Calculated properties

Compound & Symmetry & System & Method & Remark & Result \\
\hline
(101) face of alpha-cristobalite SiO$_{2}$ carrying 4.9 hydroxyls per square nanometre as single silanols & - & C atom (in C5H12CuNO; bonded to 2 H, N and C) of the adsorbed product of the step O-H* + Cu(dmap)2 → O-Cu(dmap)* + Hdmap (dmap = 1-dimethylamino-2-propoxo), coverage 0.61 per nm² & PBEsol ΔSCF on r²SCAN+rVV10 geometries & its lab check passed, but had no case like this; the product may have lower forms & core-level C 1s binding energy (from the vacuum level of the adsorbate-free surface, calibrated to one measured line) 291.99 eV \\
GaP & - & Ir$_{Ga}$ & DFT-HSE06 & spin-orbit coupling matters here, and is left out; less sure for a partly filled d or f shell; a charge may not be stable & transition level above valence band (+2/+1) 0.08 eV; transition level below conduction band (+2/+1) 2.18 eV \\
SiC & P63mc & C on Si's site at the Si core of the basal 30° Shockley partial, 4H polytype, Burgers vector 1/3⟨1-100⟩, line along ⟨11-20⟩, glide plane (0001), core structure: glide set, with its core atoms paired along the line, one defect per 12.3 Å of line & HSE06 on r²SCAN geometries & the same calculation in r2SCAN missed its lab check in Si & binding energy to the dislocation (positive if they attract, charge 0) 1.60 eV \\
rutile GeO2 & P42/mnm & As on Ge's site, net spin 1 μB at charge 0 and 0 μB at charge -1 & DFT-HSE06 & one charge is never the lowest (negative U) & transition level above valence band (0/-1) 3.41 eV; transition level below conduction band (0/-1) 0.36 eV \\